DFT results

According to DFT-HSE06, the Hf–Ga complex (Hf_Al–Ga_Al) in theta-Al2O3 (charge 0, spin 1/2, on the Al site with 4 O at a mean 1.77 Å and the Al site with 6 O at a mean 1.93 Å, about C1 symmetry, nucleus: Ga with 4 O at 1.86 to 1.87 Å, part of the defect, 2.93 Å from the atom with the most spin) (remark: this charge is never the stable one; the isotropic part lacks core polarization) has a ⁶⁹Ga A-tensor eigenvalue of least magnitude of 558 MHz, a ⁶⁹Ga principal hyperfine coupling constant (second largest in magnitude) of 562 MHz and a ⁶⁹Ga A-tensor eigenvalue of largest magnitude of 645 MHz.

At the DFT-HSE06 level, a vacancy of Ga next to interstitial H in zinc-blende GaP (F-43m) (charge 0, spin 1, about C3v symmetry, nucleus: Ga with 4 P at 2.36 to 2.38 Å, 2.36 Å from the atom with the most spin, mean of 6 alike) (remark: rough, as it's sensitive to the k-mesh; the isotropic part lacks core polarization) shows a ⁶⁹Ga A-tensor eigenvalue of least magnitude of -7.65 MHz, a ⁶⁹Ga principal hyperfine coupling constant (second largest in magnitude) of -16.4 MHz and a ⁶⁹Ga A-tensor eigenvalue of largest magnitude of -17.8 MHz.

At the DFT-HSE06 level, K incorporated on the Ga sublattice in β-Ga2O3 (charge +2, spin 2, on the Ga site with 4 O at a mean 1.84 Å, about C1 symmetry, nucleus: Ga with 6 O at 1.87 to 2.10 Å, 5.26 Å from the atom with the most spin) (remark: a lower, rearranged state exists; the ground state is unsure; the isotropic part lacks core polarization) shows a ⁶⁹Ga A-tensor eigenvalue of least magnitude of -25.2 MHz, a ⁶⁹Ga principal hyperfine coupling constant (second largest in magnitude) of -25.9 MHz and a ⁶⁹Ga A-tensor eigenvalue of largest magnitude of -26.2 MHz.

At the DFT-HSE06 level, Mn incorporated on the Ga sublattice in GaN (charge +1, spin 3/2, about Cs symmetry, nucleus: Ga with 4 N at 1.93 to 2.00 Å, 3.2 Å from the atom with the most spin, mean of 2 alike) (remark: the isotropic part lacks core polarization) shows a ⁶⁹Ga A-tensor eigenvalue of least magnitude of 20.3 MHz, a ⁶⁹Ga principal hyperfine coupling constant (second largest in magnitude) of 20.6 MHz and a ⁶⁹Ga A-tensor eigenvalue of largest magnitude of 24.9 MHz.

According to DFT-HSE06, the Li–Li complex (Li_Zn–Li_Zn) in InGaZnO4 (No. 10) (Ga and Zn ordered in rows, charge -1, spin 1/2, about Cs symmetry, nucleus: Ga with 5 O at 1.88 to 2.12 Å, 1.89 Å from the atom with the most spin) (remark: the isotropic part lacks core polarization) has a ⁶⁹Ga A-tensor eigenvalue of least magnitude of -102 MHz, a ⁶⁹Ga principal hyperfine coupling constant (second largest in magnitude) of -102 MHz and a ⁶⁹Ga A-tensor eigenvalue of largest magnitude of -105 MHz.

At the DFT-HSE06 level, Cl on C's site next to Ga on Si's site in 4H-SiC (P63mc) (4H polytype, charge +1, spin 1/2, on the hexagonal site of C and the hexagonal site of Si, about Cs symmetry, nucleus: Ga with 3 C at 1.93 Å and 1 Cl at 2.36 Å, part of the defect, 3.9 Å from the atom with the most spin) (remark: rough, as it's sensitive to the k-mesh; the isotropic part lacks core polarization) shows a ⁶⁹Ga A-tensor eigenvalue of least magnitude of 4.50 MHz, a ⁶⁹Ga principal hyperfine coupling constant (second largest in magnitude) of 4.65 MHz and a ⁶⁹Ga A-tensor eigenvalue of largest magnitude of 4.96 MHz.

At the DFT-HSE06 level, Ga on Si's site next to interstitial Li in alpha-quartz SiO2 (P3221) (charge -1, spin 1/2, about C1 symmetry, nucleus: Ga with 4 O at 1.85 to 2.11 Å, part of the defect and with the most spin) (remark: this charge is never the stable one; the isotropic part lacks core polarization) shows a ⁶⁹Ga A-tensor eigenvalue of least magnitude of 4131 MHz, a ⁶⁹Ga principal hyperfine coupling constant (second largest in magnitude) of 4135 MHz and a ⁶⁹Ga A-tensor eigenvalue of largest magnitude of 4305 MHz.

According to DFT-HSE06, As on Ga's site next to a vacancy of Ga in zinc-blende GaAs (F-43m) (charge -2, spin 1/2, about Cs symmetry, nucleus: Ga with 4 As at 2.44 to 2.49 Å, 10.07 Å from the atom with the most spin) (remark: rough, as it's sensitive to the k-mesh; the isotropic part lacks core polarization) has a ⁶⁹Ga A-tensor eigenvalue of least magnitude of 38.3 MHz, a ⁶⁹Ga principal hyperfine coupling constant (second largest in magnitude) of 38.6 MHz and a ⁶⁹Ga A-tensor eigenvalue of largest magnitude of 44.0 MHz.